DFT results

HSE06 ΔSCF on r²SCAN+rVV10 geometries predicts that a surface Zn atom (bonded to 3 O, and to N of the adsorbate; 0.1 Å above the adsorbate-free surface's top heavy atom; one of 2 alike) beside the adsorbed product of the step SiH2(NEt2)2 → SiH2(NEt2)* + NEt2* on clean wurtzite ZnO(101̄0) (coverage 0.75 × 10¹⁴ cm⁻²) (remark: its lab check passed, but had no case like this; the product may have lower forms) has a core-level Zn 2p3/2 binding-energy shift (relative to the substrate's own line) of -0.03 eV. PBEsol ΔSCF on r²SCAN+rVV10 geometries gives a surface Zn atom (bonded to 3 S, and to Cl and Hf of the adsorbate; 0.5 Å below the adsorbate-free surface's top heavy atom) beside intact adsorbed HfCl4 on bare zinc-blende ZnS(110) (coverage 0.82 × 10¹⁴ cm⁻²) (remark: its lab check passed, but had no case like this) a core-level Zn 2p3/2 binding-energy shift (relative to the substrate's own line) of 0.21 eV. r²SCAN ΔSCF on r²SCAN+rVV10 geometries predicts that a Zn atom (bonded to 2 C, and to 2 Cu of the surface) of intact adsorbed ZnEt2 on bare Cu(111) surface (coverage 0.67 × 10¹⁴ cm⁻²) (remark: not checked against measurements; at best metastable, as a reacted form is lower) has a core-level Zn 2p3/2 binding-energy shift (relative to Zn bonded to 2 C in gaseous ZnEt2, after adding the adsorbate-free surface's work function) of -2.40 eV, an initial-state part of the Zn 2p3/2 shift (relative to Zn bonded to 2 C in gaseous ZnEt2, after adding the adsorbate-free surface's work function) of 0.83 eV and a final-state (screening) part of the Zn 2p3/2 shift (relative to Zn bonded to 2 C in gaseous ZnEt2, after adding the adsorbate-free surface's work function) of -3.23 eV. PBEsol ΔSCF on r²SCAN+rVV10 geometries gives a Zn atom (bonded to 2 C, and to Ru of the surface) of intact adsorbed ZnMe2 on Ru(0001) with a quarter monolayer of atomic oxygen adsorbed at hcp hollows in a (2×2) arrangement (coverage 0.99 × 10¹⁴ cm⁻²) (remark: not checked against measurements; at best metastable, as a reacted form is lower) a core-level Zn 2p3/2 binding-energy shift (relative to Zn bonded to 2 C in gaseous ZnMe2, after adding the adsorbate-free surface's work function) of -2.12 eV.